DFT results

We ran r2SCAN meta-GGA on marcasite ruthenium diphosphide and found that its position of the strongest Raman peak is 445 cm⁻¹, its area percentage of the strongest Raman peak is 83, its absolute Raman efficiency of the dominant peak is 10000 ×10⁻⁹ per cm per sr, its Raman scattering efficiency integrated over the whole spectrum is 12000 ×10⁻⁹ per cm per sr and its average high-frequency dielectric constant ε_∞ is 17.40.

When Ba3In(BO3)3 (R-3) is calculated with r2SCAN meta-GGA, the position of the strongest Raman peak is 331 cm⁻¹, the area percentage of the strongest Raman peak is 15, the absolute Raman efficiency of the dominant peak is 23 ×10⁻⁹ per cm per sr, the Raman scattering efficiency integrated over the whole spectrum is 160 ×10⁻⁹ per cm per sr and the average high-frequency dielectric constant ε_∞ is 3.24.

We ran r2SCAN meta-GGA on Rb3H6TeO6Cl3 (R-3c) and found that its position of the strongest Raman peak is 628 cm⁻¹, its area percentage of the strongest Raman peak is 28, its absolute Raman efficiency of the dominant peak is 91 ×10⁻⁹ per cm per sr, its Raman scattering efficiency integrated over the whole spectrum is 330 ×10⁻⁹ per cm per sr and its average high-frequency dielectric constant ε_∞ is 2.42.

When LuYO3 (C2) is calculated with r2SCAN meta-GGA, the position of the strongest Raman peak is 383 cm⁻¹, the area percentage of the strongest Raman peak is 21, the absolute Raman efficiency of the dominant peak is 37 ×10⁻⁹ per cm per sr, the Raman scattering efficiency integrated over the whole spectrum is 180 ×10⁻⁹ per cm per sr and the average high-frequency dielectric constant ε_∞ is 3.81.

When CdCl2 (R-3m) is calculated with r²SCAN+rVV10 and r²SCAN, the position of the strongest Raman peak is 233 cm⁻¹, the area percentage of the strongest Raman peak is 69, the absolute Raman efficiency of the dominant peak is 270 ×10⁻⁹ per cm per sr, the Raman scattering efficiency integrated over the whole spectrum is 390 ×10⁻⁹ per cm per sr and the average high-frequency dielectric constant ε_∞ is 3.28.

When Sr2Ta2O7 (strontium pyrotantalate) (C2/m) is calculated with r2SCAN meta-GGA, the position of the strongest Raman peak is 855 cm⁻¹, the area percentage of the strongest Raman peak is 39, the absolute Raman efficiency of the dominant peak is 130 ×10⁻⁹ per cm per sr, the Raman scattering efficiency integrated over the whole spectrum is 320 ×10⁻⁹ per cm per sr and the average high-frequency dielectric constant ε_∞ is 3.09.

When Na3Mg(CO3)(PO4) (P2_1/m) is calculated with r2SCAN meta-GGA, the position of the strongest Raman peak is 963 cm⁻¹, the area percentage of the strongest Raman peak is 27, the absolute Raman efficiency of the dominant peak is 21 ×10⁻⁹ per cm per sr, the Raman scattering efficiency integrated over the whole spectrum is 78 ×10⁻⁹ per cm per sr and the average high-frequency dielectric constant ε_∞ is 2.34.

We ran r2SCAN meta-GGA on Sr2ZnN2 (I4/mmm) and found that its position of the strongest Raman peak is 670 cm⁻¹, its area percentage of the strongest Raman peak is 67, its absolute Raman efficiency of the dominant peak is 1600 ×10⁻⁹ per cm per sr, its Raman scattering efficiency integrated over the whole spectrum is 2400 ×10⁻⁹ per cm per sr and its average high-frequency dielectric constant ε_∞ is 5.62.

When Zn3GaB6PO12 (R3m) is calculated with r2SCAN meta-GGA, the position of the strongest Raman peak is 178 cm⁻¹, the area percentage of the strongest Raman peak is 11, the absolute Raman efficiency of the dominant peak is 9.9 ×10⁻⁹ per cm per sr, the Raman scattering efficiency integrated over the whole spectrum is 88 ×10⁻⁹ per cm per sr and the average high-frequency dielectric constant ε_∞ is 3.49.

When CuAlTeSe (I2_12_12_1) is calculated with r2SCAN meta-GGA, the position of the strongest Raman peak is 173 cm⁻¹, the area percentage of the strongest Raman peak is 42, the absolute Raman efficiency of the dominant peak is 2600 ×10⁻⁹ per cm per sr, the Raman scattering efficiency integrated over the whole spectrum is 6100 ×10⁻⁹ per cm per sr and the average high-frequency dielectric constant ε_∞ is 7.84.

We ran r2SCAN meta-GGA on CsLiSO3·2H2O (Cm) and found that its position of the strongest Raman peak is 3435 cm⁻¹, its area percentage of the strongest Raman peak is 19, its absolute Raman efficiency of the dominant peak is 39 ×10⁻⁹ per cm per sr, its Raman scattering efficiency integrated over the whole spectrum is 210 ×10⁻⁹ per cm per sr and its average high-frequency dielectric constant ε_∞ is 2.39.

We ran r2SCAN meta-GGA on TaSeO5 (P1) and found that its position of the strongest Raman peak is 905 cm⁻¹, its area percentage of the strongest Raman peak is 14, its absolute Raman efficiency of the dominant peak is 110 ×10⁻⁹ per cm per sr, its Raman scattering efficiency integrated over the whole spectrum is 820 ×10⁻⁹ per cm per sr and its average high-frequency dielectric constant ε_∞ is 3.53.

When CaZnTi2O6 (C2/c) is calculated with r2SCAN meta-GGA, the position of the strongest Raman peak is 845 cm⁻¹, the area percentage of the strongest Raman peak is 27, the absolute Raman efficiency of the dominant peak is 230 ×10⁻⁹ per cm per sr, the Raman scattering efficiency integrated over the whole spectrum is 840 ×10⁻⁹ per cm per sr and the average high-frequency dielectric constant ε_∞ is 3.83.

We ran r²SCAN+rVV10 and r²SCAN on Zn4Te3Se (P-43m) and found that its position of the strongest Raman peak is 184 cm⁻¹, its area percentage of the strongest Raman peak is 69, its absolute Raman efficiency of the dominant peak is 150 ×10⁻⁹ per cm per sr, its Raman scattering efficiency integrated over the whole spectrum is 220 ×10⁻⁹ per cm per sr and its average high-frequency dielectric constant ε_∞ is 7.52.

When Sr2ZnSnO5 (Cmc2_1) is calculated with r2SCAN meta-GGA, the position of the strongest Raman peak is 554 cm⁻¹, the area percentage of the strongest Raman peak is 24, the absolute Raman efficiency of the dominant peak is 93 ×10⁻⁹ per cm per sr, the Raman scattering efficiency integrated over the whole spectrum is 380 ×10⁻⁹ per cm per sr and the average high-frequency dielectric constant ε_∞ is 3.87.

We ran r2SCAN meta-GGA on CsSbClF3 (I-42m) and found that its position of the strongest Raman peak is 552 cm⁻¹, its area percentage of the strongest Raman peak is 24, its absolute Raman efficiency of the dominant peak is 100 ×10⁻⁹ per cm per sr, its Raman scattering efficiency integrated over the whole spectrum is 420 ×10⁻⁹ per cm per sr and its average high-frequency dielectric constant ε_∞ is 2.74.

When BaSb (P-6m2) is calculated with r²SCAN+rVV10 and r²SCAN, the position of the strongest Raman peak is 117 cm⁻¹, the area percentage of the strongest Raman peak is 100, the absolute Raman efficiency of the dominant peak is 1e+06 ×10⁻⁹ per cm per sr, the Raman scattering efficiency integrated over the whole spectrum is 1e+06 ×10⁻⁹ per cm per sr and the average high-frequency dielectric constant ε_∞ is 10.13.

We ran r2SCAN meta-GGA on GeRuSe (Pmn2_1) and found that its position of the strongest Raman peak is 103 cm⁻¹, its area percentage of the strongest Raman peak is 22, its absolute Raman efficiency of the dominant peak is 10000 ×10⁻⁹ per cm per sr, its Raman scattering efficiency integrated over the whole spectrum is 48000 ×10⁻⁹ per cm per sr and its average high-frequency dielectric constant ε_∞ is 19.34.

When YAgS2 (P3m1) is calculated with r2SCAN meta-GGA, the position of the strongest Raman peak is 53 cm⁻¹, the area percentage of the strongest Raman peak is 68, the absolute Raman efficiency of the dominant peak is 2300 ×10⁻⁹ per cm per sr, the Raman scattering efficiency integrated over the whole spectrum is 3300 ×10⁻⁹ per cm per sr and the average high-frequency dielectric constant ε_∞ is 6.20.

We ran r2SCAN meta-GGA on BaSiTeO6 (P312) and found that its position of the strongest Raman peak is 743 cm⁻¹, its area percentage of the strongest Raman peak is 63, its absolute Raman efficiency of the dominant peak is 280 ×10⁻⁹ per cm per sr, its Raman scattering efficiency integrated over the whole spectrum is 450 ×10⁻⁹ per cm per sr and its average high-frequency dielectric constant ε_∞ is 3.17.

We ran r2SCAN meta-GGA on Li2SiF6 (lithium silicofluoride) (P321) and found that its position of the strongest Raman peak is 662 cm⁻¹, its area percentage of the strongest Raman peak is 62, its absolute Raman efficiency of the dominant peak is 14 ×10⁻⁹ per cm per sr, its Raman scattering efficiency integrated over the whole spectrum is 22 ×10⁻⁹ per cm per sr and its average high-frequency dielectric constant ε_∞ is 1.93.

When NbO(PO4) (P4/n) is calculated with r2SCAN meta-GGA, the position of the strongest Raman peak is 766 cm⁻¹, the area percentage of the strongest Raman peak is 56, the absolute Raman efficiency of the dominant peak is 970 ×10⁻⁹ per cm per sr, the Raman scattering efficiency integrated over the whole spectrum is 1700 ×10⁻⁹ per cm per sr and the average high-frequency dielectric constant ε_∞ is 3.81.

When CsIO3 (caesium iodate) (R3m) is calculated with r2SCAN meta-GGA, the position of the strongest Raman peak is 767 cm⁻¹, the area percentage of the strongest Raman peak is 48, the absolute Raman efficiency of the dominant peak is 680 ×10⁻⁹ per cm per sr, the Raman scattering efficiency integrated over the whole spectrum is 1400 ×10⁻⁹ per cm per sr and the average high-frequency dielectric constant ε_∞ is 3.19.

When SnGeS3 (P21/c) is calculated with r²SCAN+rVV10 and r²SCAN, the position of the strongest Raman peak is 363 cm⁻¹, the area percentage of the strongest Raman peak is 22, the absolute Raman efficiency of the dominant peak is 3600 ×10⁻⁹ per cm per sr, the Raman scattering efficiency integrated over the whole spectrum is 16000 ×10⁻⁹ per cm per sr and the average high-frequency dielectric constant ε_∞ is 7.18.